| formula | symmetry | functional | result | lab value |
|---|---|---|---|---|
| BaTmCo4O7 | P1, no. 1 | r²SCAN+U shifted to the HSE06 gap | principal refractive index at 589 nm (50° from a) 2.25; n(589 nm) at 24° from c 2.28; RI at 589 nm (vibration direction 21° from b) 2.41 | - |
| CsMnScSe3 | Cmcm, no. 63 | r²SCAN+rVV10 shifted to the HSE06 gap | refractive index n_a at 589 nm 2.72; index of refraction for b-polarized light (589 nm) 2.39; n_c(589 nm) 2.79 | - |
| C8H9CuF8N4Sb | P4/nmm, no. 129 | r²SCAN+rVV10 shifted to the HSE06 gap | n_o(589 nm) 1.64; n_c(589 nm) 1.71 | - |
| SrPuO5 | C2/c, no. 15 | r²SCAN shifted to the HSE06 gap | refractive index at 589 nm normal to the bc plane 2.18; index of refraction for b-polarized light (589 nm) 2.28; n_c(589 nm) 2.46 | - |
| Tl2MnPa2S6 | C2/m | r²SCAN+rVV10 shifted to the HSE06 gap | n(589 nm) at 5° from c 2.42; index of refraction for b-polarized light (589 nm) 2.77; index of refraction at 589 nm approximately perpendicular to the bc-plane 2.80 | - |
| C13H18ClNO | P-1 | r²SCAN+rVV10 shifted to the HSE06 gap | principal refractive index at 589 nm (49° from a) 1.66; RI at 589 nm (vibration direction 14° from b) 1.72; n(589 nm) at 39° from c 1.82 | - |
| Cs3CaGe2Cl9 | P-3m1, no. 164 | r²SCAN+rVV10 shifted to the HSE06 gap | n_o(589 nm) 2.04; n_c(589 nm) 2.03 | - |
| rhombohedral Cr2S3 | R-3 | r²SCAN shifted to the HSE06 gap | n_o(589 nm) 3.82; n_c(589 nm) 3.76 | - |
| K4CrO4 | P-1, no. 2 | r²SCAN+U shifted to the HSE06 gap | n(589 nm) at 27° from c 1.71; RI at 589 nm (vibration direction 10° from b) 1.73; principal refractive index at 589 nm (37° from a) 1.75 | - |
| CsSeO2F | P2_1/m, no. 11 | r²SCAN+rVV10 shifted to the HSE06 gap | principal refractive index at 589 nm (54° from a) 1.58; n(589 nm) at 33° from c 1.67; index of refraction for b-polarized light (589 nm) 1.75 | - |
| Na2PbNiCl6 | R3, no. 146 | r²SCAN+U+rVV10 shifted to the HSE06 gap | n_o(589 nm) 1.91; n_c(589 nm) 1.90 | - |
| beta-Ca(BH4)2 | P4_2/m, no. 84 | r²SCAN shifted to the HSE06 gap | n_o(589 nm) 1.67; n_c(589 nm) 1.68 | - |
| Li2CdO2 | P-3m1 | r²SCAN shifted to the HSE06 gap | n_o(589 nm) 1.93; n_c(589 nm) 1.96 | - |
| CaCuN | P4_2/mmc, no. 131 | r²SCAN shifted to the HSE06 gap | n_o(589 nm) 3.37; n_c(589 nm) 2.86 | - |
| K3TiO3(NH2) | P-1 | r²SCAN shifted to the HSE06 gap | n(589 nm) at 24° from c 1.67; principal refractive index at 589 nm (39° from a) 1.73; RI at 589 nm (vibration direction 35° from b) 1.74 | - |
| Cs2Ge2S5 | C2/c, no. 15 | r²SCAN+rVV10 shifted to the HSE06 gap | principal refractive index at 589 nm (34° from a) 2.11; index of refraction for b-polarized light (589 nm) 2.12; n(589 nm) at 52° from c 2.13 | - |
| Li3SrNbN3 | R-3, no. 148 | r²SCAN shifted to the HSE06 gap | n_o(589 nm) 2.48; n_c(589 nm) 2.54 | - |
| YBi2O4I | P4/mmm, no. 123 | r²SCAN shifted to the HSE06 gap | n_o(589 nm) 2.59; n_c(589 nm) 2.48 | - |
| KSCN | Pbcm | r²SCAN shifted to the HSE06 gap | refractive index n_a at 589 nm 1.89; index of refraction for b-polarized light (589 nm) 1.94; n_c(589 nm) 1.58 | refractive index 1.66 (at 589 nm) |
| ZnVTeO6 | C2/c, no. 15 | r²SCAN shifted to the HSE06 gap | n(589 nm) at 13° from c 2.02; principal refractive index at 589 nm (14° from a) 2.29; index of refraction for b-polarized light (589 nm) 2.48 | - |
| Ti3Sn2O10 | Cmm2, no. 35 | r²SCAN shifted to the HSE06 gap | refractive index n_a at 589 nm 2.27; index of refraction for b-polarized light (589 nm) 2.23; n_c(589 nm) 2.40 | - |
| KSr2LaSe4 | P2/m, no. 10 | r²SCAN+rVV10 shifted to the HSE06 gap | n(589 nm) at 42° from c 2.36; index of refraction for b-polarized light (589 nm) 2.39; principal refractive index at 589 nm (24° from a) 2.47 | - |
| Cs6ZnCoO5 | Cm | r²SCAN+U+rVV10 shifted to the HSE06 gap | n(589 nm) at 30° from c 1.92; index of refraction for b-polarized light (589 nm) 1.96; principal refractive index at 589 nm (36° from a) 1.99 | - |
| Bi2Se3 | R-3c | r²SCAN shifted to the HSE06 gap + spin-orbit coupling | n_o(589 nm) 4.53; n_c(589 nm) 4.35 | - |